DFT (PBE) run on Pb3ZrTi2O9 [Cmm2, #35] finished: distance from Pb to its farthest first-shell neighbor = 2.905 angstrom
DFT (PBEsol) run on PbSi5 [C2/m, #12], (010) in-plane biaxial strain of +3% finished: distance from Pb to its farthest first-shell neighbor = 2.708 angstrom, strain perpendicular to the (010) plane = -2.131 %
DFT (r2SCAN) run on PbSi3C2Ge2 [Cmm2, #35], -3% uniaxial deformation along [001] finished: distance from Pb to its farthest first-shell neighbor = 2.663 angstrom, mean transverse normal strain = 0.846 %
DFT (PBE) run on PbSiGe2 [Pmm2, #25], +4.5% uniaxial deformation along [100] finished: distance from Pb to its farthest first-shell neighbor = 2.744 angstrom, mean transverse normal strain = -1.095 %
DFT (PBE) run on Pb5SnS4Se2 [C2/m, #12], -1.5% uniaxial deformation along [010] finished: distance from Pb to its farthest first-shell neighbor = 3.082 angstrom, mean transverse normal strain = 0.463 %
DFT (PBE) run on BaSr3Pb4 [Cm], +1% biaxial strain in the (001) plane finished: distance from Pb to its farthest first-shell neighbor = 3.863 angstrom, strain perpendicular to the (001) plane = -0.562 %
DFT (PBEsol) run on Pb4SSe2Te [Pmm2, #25], at 1.5 GPa finished: distance from Pb to its farthest first-shell neighbor = 3.190 angstrom, relative volume change = -2.977 %
rev-vdW-DF2 run on PbBr2 [Cmce, #64], (001) in-plane biaxial strain of +0.5% finished: distance from Pb to its farthest first-shell neighbor = 3.063 angstrom
DFT (PBE) run on Sr4PdPb [Pmn21], -1.2% uniaxial strain along [010] finished: distance from Pb to its farthest first-shell neighbor = 3.873 angstrom, mean transverse normal strain = 0.362 %
DFT (PBEsol) run on BaPbTi2O6 [Pmm2, #25], +2% uniaxial deformation along [001] finished: distance from Pb to its farthest first-shell neighbor = 2.802 angstrom, mean transverse normal strain = -0.398 %
DFT (PBEsol) run on PbSbS2Br [C2/m, #12], +2% uniaxial deformation along [100] finished: distance from Pb to its farthest first-shell neighbor = 2.979 angstrom, mean transverse normal strain = -0.588 %
DFT (r2SCAN) run on RbPbI2Br [Pmmm, #47], at 1.5 GPa finished: distance from Pb to its farthest first-shell neighbor = 3.202 angstrom, relative volume change = -7.785 %